AgLiTl2IBrCl2 (Pmm2); MACE-MPA-0 (machine-learned potential) (remark: doubtful: the cell and its end members may not have kept one structure); energy of mixing from Tl2LiAgBr2Cl2 and Tl2LiAgI2Cl2 in the Pmm2 structure -1.734 meV/atom